r2SCAN+SOC run on TaSi2 (P3112), V substituting for Si, 1 in 18 finished: DOS within ~0.4 eV of EF = 0.321 states/eV per atom